Simulation summary

[r²SCAN + transition-state theory] hydrogen interstitial (H_i) in amorphous InGaZnO4, number of atoms: 168, sample index: 4 (remark: a learned potential made the glass; the activation energy is too high, to judge by measurements): log10 diffusion coefficient (cm²/s) of the defect with charge +1 at T = 100 °C = -17.9, log10 diffusion coefficient (cm²/s) of the defect with charge +1 at T = 200 °C = -14.1, log10 diffusion coefficient (cm²/s) of the defect with charge +1 at T = 300 °C = -11.7, log10 diffusion coefficient (cm²/s) of the defect with charge +1 at T = 400 °C = -10.0
[HSE06 (relaxed in HSE06) + transition-state theory with r²SCAN prefactors] H interstitial in amorphous Ga-Zn-O (Ga:Zn = 2:1), number of atoms: 168, sample index: 7 (remark: a learned potential made the glass; the activation energy is too high, to judge by measurements): log₁₀ D_eff (cm² s⁻¹) at 100 °C, accounting for trapping in charge state -1, with the Fermi level at the conduction-band minimum = -15.6, log₁₀ D_eff (cm² s⁻¹) at 200 °C, accounting for trapping in charge state -1, with the Fermi level at the conduction-band minimum = -12.9, log₁₀ D_eff (cm² s⁻¹) at 300 °C, accounting for trapping in charge state -1, with the Fermi level at the conduction-band minimum = -11.1, log₁₀ D_eff (cm² s⁻¹) at 400 °C, accounting for trapping in charge state -1, with the Fermi level at the conduction-band minimum = -9.8
[HSE06 (relaxed in HSE06) + transition-state theory with r²SCAN prefactors] H interstitial in amorphous Sn-Zn-O (Sn:Zn = 1:1), number of atoms: 155, sample index: 5 (remark: a learned potential made the glass; the activation energy is too high, to judge by measurements on In-Ga-Zn oxides): log10 diffusion coefficient (cm²/s) of the defect with charge +1 at T = 100 °C = -17.7, log10 diffusion coefficient (cm²/s) of the defect with charge +1 at T = 200 °C = -14.4, log10 diffusion coefficient (cm²/s) of the defect with charge +1 at T = 300 °C = -12.2, log10 diffusion coefficient (cm²/s) of the defect with charge +1 at T = 400 °C = -10.6
[r²SCAN + transition-state theory] interstitial H in amorphous In-Hf-Zn oxide (In:Hf:Zn = 3:1:2), 145-atom sample no. 3 (remark: a learned potential made the glass; the activation energy is too high, to judge by measurements on In-Ga-Zn oxides): log₁₀ D_eff (cm² s⁻¹) at 100 °C, accounting for trapping in charge state -1, with the Fermi level at the conduction-band minimum = -17.9, log₁₀ D_eff (cm² s⁻¹) at 200 °C, accounting for trapping in charge state -1, with the Fermi level at the conduction-band minimum = -14.5, log₁₀ D_eff (cm² s⁻¹) at 300 °C, accounting for trapping in charge state -1, with the Fermi level at the conduction-band minimum = -12.3, log₁₀ D_eff (cm² s⁻¹) at 400 °C, accounting for trapping in charge state -1, with the Fermi level at the conduction-band minimum = -10.8
[HSE06 + transition-state theory with r²SCAN prefactors] hydrogen interstitial (H_i) in amorphous SnO2, number of atoms: 156, sample index: 4 (remark: a learned potential made the glass; the activation energy is too high, to judge by measurements on In-Ga-Zn oxides): log10 diffusion coefficient (cm²/s) of the defect with charge +1 at T = 100 °C = -18.0, log10 diffusion coefficient (cm²/s) of the defect with charge +1 at T = 200 °C = -14.7, log10 diffusion coefficient (cm²/s) of the defect with charge +1 at T = 300 °C = -12.4, log10 diffusion coefficient (cm²/s) of the defect with charge +1 at T = 400 °C = -10.8
[HSE06 + transition-state theory with r²SCAN prefactors] hydrogen interstitial (H_i) in amorphous Ga2O3, mean across samples (remark: a learned potential made the glass; the activation energy is too high, to judge by measurements): log₁₀ D_eff (cm² s⁻¹) at 100 °C, accounting for trapping in charge state -1, with the Fermi level at the conduction-band minimum = -20.3, log₁₀ D_eff (cm² s⁻¹) at 200 °C, accounting for trapping in charge state -1, with the Fermi level at the conduction-band minimum = -16.2, log₁₀ D_eff (cm² s⁻¹) at 300 °C, accounting for trapping in charge state -1, with the Fermi level at the conduction-band minimum = -13.6, log₁₀ D_eff (cm² s⁻¹) at 400 °C, accounting for trapping in charge state -1, with the Fermi level at the conduction-band minimum = -11.8